First-principles data

At the r2SCAN+rVV10 level, the etch step *ZnF2 + HF(g) → *ZnF2-F + H (on 1 O) (HF splitting its H-F bond) on fluorinated wurtzite ZnO(10-10), with 11.9 F per nm² (1.34 nm² cell) (remark: not checked against measurements; the surface is metastable, as it has a lower form) shows an adsorption energy E_ads prior to reaction, with negative values for exothermic adsorption of -0.62 eV and a ΔE from the separated reactants to the product of -0.92 eV.
At the RPBE//r2SCAN+rVV10 level, the etch step (*O)2SiF2 + HF(g) → (*O)SiF3 + *OH (HF breaking the Si-O back bond; once the site has reacted with 1 HF) on OH-terminated α-cristobalite SiO2(101) (4.9 single silanols/nm²) (1.63 nm² surface cell) (remark: not checked against measurements) shows an adsorption energy E_ads prior to reaction, with negative values for exothermic adsorption of -0.35 eV, a ΔE from the separated reactants to the product of 0.04 eV and a reaction energy relative to the separated reactants, at the most favorable site found of -0.29 eV.
According to HSE06-D3(BJ)//r2SCAN+rVV10 with a ωB97M-V cluster correction, the reaction Si-H* + Si2Cl6 → Si-Cl* + SiH(SiCl3)Cl2 (ligand's swap with surface hydrogen; SiCl3 = trichlorosilyl) on dimerized silicon (100)-(2×1) with one Si–H bond per dimer atom (1.18 nm² supercell) (remark: not checked against measurements) has a binding energy of the reactant to the surface (negative if bound) of -0.68 eV, a reaction energy with reactants and products at infinite separation of -0.02 eV, a ΔE (separated reactants → adsorbed products, before desorption) of -0.54 eV and a desorption energy of the gaseous byproduct of 0.52 eV.
According to r2SCAN+rVV10, the reaction BH3(g) → BH2* + H* (dissociative adsorption; BH2 goes to the Ge atom and H to the Si atom) at the two atoms of one dimer (bare Si and bare Ge) on bare Si(001)-2×1 surface (2.36 nm² surface cell) (remark: not checked against measurements) has an E_ads of the unreacted molecule (negative = bound) of -1.85 eV.
At the r2SCAN+rVV10 level, the etch step *Ga + *OH + HF(g) → *Ga-F + H2O(g) (HF turning OH into H2O) on GaN(0001), with OH on three in four of the top Ga atoms and H2O on the rest (1.05 nm² cell) (remark: not checked against measurements; the polar slab has an unscreened field; the surface is metastable, as it has a lower form) shows an adsorption energy E_ads prior to reaction, with negative values for exothermic adsorption of -0.92 eV, a ΔE (separated reactants → separated products) of -0.29 eV, a lowest reaction energy found among the sites, separated reactants to separated products of -0.35 eV, a reaction energy before product desorption, relative to the separated reactants of -0.84 eV and a desorption energy of the product molecule of 0.54 eV.
According to HSE06-D3(BJ)//r2SCAN+rVV10, the ligand transfer F* + SiCl2(CH3)2 → Cl* + SiFCl(CH3)2, which hands Cl to a top Zn atom (originally bonded to 5 F) on (110) ZnF2 surface (1.65 nm² surface cell) (remark: not checked against measurements) has an adsorption energy E_ads prior to reaction, with negative values for exothermic adsorption of -1.05 eV, a ΔE (separated reactants → separated products) of -0.67 eV, a reaction energy before product desorption, relative to the separated reactants of -0.96 eV and a desorption energy of the product molecule of 0.29 eV.
According to HSE06-D3(BJ)//r2SCAN+rVV10, the reaction N-H* + Ir(acac)3 → N-Ir(acac)2* + Hacac (first ligand exchange) on β-Si3N4(0001) bearing 6.0 NH2 groups and 6.0 NH groups per nm² (1.50 nm² surface cell) (remark: not checked against measurements; a structure isn't fully relaxed) has an E_ads of the unreacted molecule (negative = bound) of -1.04 eV, an energy of the separated products relative to the separated reactants of 0.86 eV, an overall reaction energy at the best site found, separated reactants to separated products of 0.74 eV and a reaction energy ΔE, separated reactants → adsorbed products (before desorption) of 0.01 eV.
According to rev-vdW-DF2//r2SCAN+rVV10, the reaction C2H4(g) → C2H4* (addition to dangling bonds; one C atom bonds to each site) at an atom of a step's edge and a top atom bonded to it (bare Si and bare C) on otherwise H-covered 4H-SiC(000-1) with bilayer steps (2.62 nm² cell) (remark: not checked against measurements) has an E_ads of the unreacted molecule (negative = bound) of -0.32 eV and a ΔE_rxn from the separated reactants to the product of -2.29 eV.
According to HSE06-D3(BJ)//r2SCAN+rVV10, the etch step HCl(g) → Cl (on 1 Ti) + H (on 1 O) (HCl splitting its H-Cl bond, starting over Ti and O) on hydroxylated (001) surface of anatase TiO2 with 4.7 terminal OH per nm² (1.28 nm² surface cell) (remark: not checked against measurements) has an adsorption energy E_ads prior to reaction, with negative values for exothermic adsorption of -0.32 eV and a ΔE from the separated reactants to the product of -0.46 eV.
According to RPBE//r2SCAN+rVV10, the reaction O-HfCl3* + H2O → O-HfCl2(OH)* + HCl (co-reactant's ligand exchange; following O-H* + HfCl4 → O-HfCl3* + HCl; the grafted Hf is bonded to one O and two OH of the surface) on hydroxylated α-Al2O3(0001) surface (15.3 bridging OH nm⁻²) (1.37 nm² surface cell) (remark: not checked against measurements) has an E_ads of the unreacted molecule (negative = bound) of -0.33 eV, an energy of the separated products relative to the separated reactants of 0.31 eV, a reaction energy ΔE, separated reactants → adsorbed products (before desorption) of 0.14 eV and a desorption energy E_des (gaseous product) of 0.17 eV.
According to HSE06-D3(BJ)//r2SCAN+rVV10, the reaction Si2H6(g) → SiH3* + SiH3* (dissociative adsorption) at the two atoms of one dimer (bare Ge and bare Ge) on otherwise H-covered Ge(001) with a (2×1) reconstruction (2.56 nm² surface cell) (remark: not checked against measurements) has an E_ads of the unreacted molecule (negative = bound) of -0.58 eV and a ΔE_rxn from the separated reactants to the product of -2.29 eV.